DFT results

| Crystal | Symmetry | Theory | Remark | Net magnetic moment [μB per atom] |
|---|---|---|---|---|
| HfTi4Mn2 | R-3m | r2SCAN | - | 0.00 |
| rhombohedral Bi$_3$RhCa$_3$ | R3c, no. 161 | r2SCAN | - | 0.00 |
| InSe | R-3 | r2SCAN+rVV10 | - | 0.00 |
| monoclinic Au$_4$S | P2$_1$/c, no. 14 | r2SCAN+rVV10 | - | 0.00 |
| orthorhombic BiCu$_2$V | Pmm2, no. 25 | r2SCAN+rVV10 | - | 0.01 |
| monoclinic NiK$_2$N$_2$H$_2$ | C2/m, no. 12 | r2SCAN+rVV10 | - | 0.00 |
| orthorhombic WNbSrO$_6$ | Amm2, no. 38 | r2SCAN | the magnetic order is undecided | 0.05 |
| anti-Ruddlesden–Popper Ca$_4$As$_2$O | I4/mmm, no. 139 | r2SCAN | - | 0.00 |
| triclinic PtSeO$_5$ | P$\bar{1}$, no. 2 | r2SCAN+rVV10 | - | 0.00 |
| orthorhombic FeMn$_3$Zr$_2$ | Ama2, no. 40 | r2SCAN | - | 0.00 |
| tetragonal BiGaMn$_2$ | P4/nmm, no. 129 | r2SCAN | - | 0.00 |
| triclinic TaGa$_2$Te$_5$ | P$\bar{1}$, no. 2 | r2SCAN+rVV10 | - | 0.00 |
| rhombohedral SnZnCaN$_2$ | R$\bar{3}$m, no. 166 | r2SCAN | the magnetic order is undecided | 0.00 |
| TiNbSn2 | P1 | r2SCAN | - | 0.00 |
| Nb2W3Mo4 | P-3m1 | r2SCAN | - | 0.00 |
| orthorhombic VIn$_2$AsSe$_6$ | Imma, no. 74 | r2SCAN+rVV10 | the magnetic order is undecided | 0.20 |